First-principles data

LDA run on TaMo2 (P4/mmm), neutral molybdenum vacancy (next to 8 Mo), simulation box of 24 atoms finished: density of states within about 0.4 eV of the Fermi level = 0.757 states/eV per atom
r2SCAN+rVV10 run on CsCrSe2 (R3m) finished: largest spin moment on one atom = 3.133 μB
PET-OMat-S (machine-learned potential) run on Sc6ZnTe2(10-10) surface (P-62m), 6.7 Å thick film finished: surface energy = 0.75 J/m2
r2SCAN run on Ti8CoRu11Ir4Al8 (I4mm) finished: lattice constant a = 6.047 Å, lattice constant c = 24.12 Å